1. CoSi2 in Fm-3m, In on Si's site: PBEsol (remark: not checked against measurements) defect formation energy relative to the lowest-energy In site at the Co-rich limit where a native defect becomes spontaneous 0.00 eV, defect formation energy relative to the lowest-energy In site at the Si-rich limit where a native defect becomes spontaneous 0.00 eV, ΔEf relative to the most stable In site (midpoint chemical potentials) 0.00 eV
2. cubic titanium nitride in No. 225, in tension along [110], other stresses relaxed: r²SCAN (remark: past the first instability in r2SCAN) interatomic distance of the most elongated Ti-N neighbor pair at 30% strain in tension 2.412 Å, interatomic distance of the most elongated Ti-N neighbor pair at 32.5% strain in tension 2.443 Å, interatomic distance of the most elongated Ti-N neighbor pair at 35% strain in tension 2.474 Å, interatomic distance of the most elongated Ti-N neighbor pair at 37.5% strain in tension 2.506 Å, interatomic distance of the most elongated Ti-N neighbor pair at 40% strain in tension 2.539 Å, interatomic distance of the most elongated Ti-N neighbor pair at 42.5% strain in tension 2.572 Å
3. vacuum-separated HfO2 (112) slab containing 8 cation planes and constructed from the tetragonal structure (space group P42/nmc), indexed on a 3.6 × 3.6 × 5.2 Å cell, with 3 × (O replaced by NH) on each face per 36 Å² cell: r2SCAN+rVV10 (remark: not checked against measurements) ECN of cation layer 1 from each surface, averaged over the two sides 5.5, ECN of cation layer 2 from each surface, averaged over the two sides 6.2, ECN of cation layer 3 from each surface, averaged over the two sides 6.7, ECN of cation layer 4 from each surface, averaged over the two sides 6.5
4. Ir_3/ML-WSe2 (ML = monolayer), unreacted with the surface: rev-vdW-DF2 (remark: the same calculation in r2SCAN+rVV10 missed its lab check; the flat form isn't level) energy of the heaped or upright form less the flat-lying form -0.57 eV
5. monoclinic zirconia, native oxygen interstitial paired with a germanium substitutional on zirconium, in its lowest form at each charge: HSE06 (remark: not checked against measurements) minimum principal component of the elastic dipole tensor for q = 0 (positive = expansive) 0.8 eV, P2 (q = 0), elastic dipole tensor eigenvalue with P1 ≤ P2 ≤ P3 (positive for expansion) 13.6 eV, highest principal component of the elastic dipole tensor, P_max (charge state 0, positive for expansion of the host) 14.2 eV
6. amorphous 2:3:1 indium-gallium-zinc oxide, Ga atom (neighbours O at 1.87, 1.89 and 1.91 Å; nearest metal Ga at 3.12 Å; 1.83 Å from the defect) with the most spin in its sphere at an O vacancy (charge +1; the missing O was bonded to 2 In and 2 Ga; nearest metals Ga at 1.8 Å, Ga at 2.1 Å, In at 2.2 Å, In at 2.5 Å and Zn at 3.3 Å): r²SCAN (remark: not checked against measurements; a learned potential made the glass; this method's Ga and In couplings were 30 to 70% too small in two measured radicals; the isotropic part lacks core polarization; this form is never the stable one in HSE06) Fermi contact term of the ⁶⁹Ga nucleus 2271 MHz, ⁶⁹Ga hyperfine tensor principal component with the smallest absolute value 2213 MHz, principal value of A(⁶⁹Ga) with the second-largest magnitude 2217 MHz, largest-magnitude ⁶⁹Ga A-tensor principal component 2382 MHz
7. (001)Si/SiO2 structure, O atom (bonded to 2 Si at 1.62 to 1.63 Å with an angle of 128°; 2.9 Å from the defect's centre; 2.1 Å into the amorphous SiO2 from the interface) at an O dangling bond (backed by one Si) with F in place of the O (charge 0; 3.9 Å into the amorphous SiO2 from the interface) in a stack: HSE06 (remark: one small model of the interface) q_IAO(O) in the ground state -0.91 e
8. NiSi2 in Fm-3m: r²SCAN (remark: not checked against measurements; which defect holds an off-stoichiometry is unsure) Schottky disorder energy per formula unit, well-separated vacancies 1.82 eV, E_f of an antisite pair at infinite separation 2.07 eV, Ni Frenkel defect formation energy per pair, non-interacting limit 3.50 eV, Si Frenkel defect formation energy per pair, non-interacting limit 4.75 eV
9. wurtzite aluminum nitride, silicon substitutional on nitrogen, charge +1, spin 1, about Cs symmetry, nucleus: Si with 4 Al at 2.26 to 2.41 Å, part of the defect and with the most spin: PBEsol on HSE06 geometries net unpaired spin inside the atomic Voronoi polyhedron 0.889 electrons
10. an isolated pair of neutral He and Cr atoms, lowest electronic state found, spin-unrestricted: scalar-relativistic r2SCAN number of spin-up minus spin-down electrons with the atoms 0.6 Å apart 0.00, number of spin-up minus spin-down electrons with the atoms 0.7 Å apart 4, number of spin-up minus spin-down electrons with the atoms 0.8 Å apart 4, number of spin-up minus spin-down electrons with the atoms 0.9 Å apart 4, number of spin-up minus spin-down electrons with the atoms 1 Å apart 4, number of spin-up minus spin-down electrons with the atoms 1.1 Å apart 4
11. A-lanthanum oxide, gallium interstitial defect, in the lowest form on its migration path: r²SCAN (remark: a rival form or path lies close; not checked against measurements) lowest of the three principal elastic dipole components, charge +1, Fermi level pinned to the VBM (positive = lattice dilation) 8.3 eV, elastic dipole tensor, middle principal component, q = +1, EF at VBM, positive if the defect expands the lattice 8.9 eV, maximum eigenvalue of the elastic dipole tensor Pij for q = +1 and EF = E_VBM (positive = expansive) 17.3 eV
12. Sb on Sn's site in free-standing monolayer SnO: r2SCAN+rVV10 (remark: a further charge may be stable) favoured charge state q for EF in the middle of the gap 1 e
13. rhombohedral Mg2Ni3P in No. 166, (10-10) top surface, current in that plane and perpendicular to [-12-10], single crystal with fully diffuse surfaces: r2SCAN + a Boltzmann size-effect model (remark: not checked against measurements; its bulk resistivity comes from a calculation that missed its lab check) square-wire resistivity at 295 K and 5 nm linewidth 18.1 μΩ-cm, square-wire resistivity at 295 K and 10 nm linewidth 13.6 μΩ-cm, square-wire resistivity at 295 K and 20 nm linewidth 11.4 μΩ-cm
14. 4H-SiC(0001) with bilayer-height steps and H termination away from the reaction site, reaction SiH3* + H* → SiH2* + H2(g) (elimination from an adsorbed fragment; the group's H leaves with the other site's H, and its Si atom bonds to that site) at an atom of a step's edge and the lower terrace's nearest (C-SiH3 and Si-H), 2.62 nm² cell: r2SCAN+rVV10 d(H–H) at the TS (bond formed) 0.98 Å, d(Si–Si) at the TS (bond formed) 3.07 Å, TS bond length of the shorter of the two Si–H bonds that are cleaved 1.72 Å, transition-state interatomic distance of the Si–H bond broken in the reaction, larger of two values 2.11 Å, lower bound on the imaginary mode frequency at the first-order saddle point 1305 cm^-1
15. gas-phase reaction Zr(nBu)Cl3 → ZrCl3 + nBu: a collision-limit estimate on ωB97M-V//PBE0-D3(BJ) (remark: not checked against measurements) common logarithm of an upper bound on the high-pressure-limit rate constant in s⁻¹ at 200 °C -11.5, common logarithm of an upper bound on the high-pressure-limit rate constant in s⁻¹ at 300 °C -6.0, common logarithm of an upper bound on the high-pressure-limit rate constant in s⁻¹ at 400 °C -2.3
16. reaction cyclo[CCHCHCHCH]* → cyclo[CCCHCHCH]* + H* on Si-terminated ZrSi2(021) (axes c < a < b): RPBE//rev-vdW-DF2 intrinsic activation energy of the surface step, from the adsorbed reactant 0.87 eV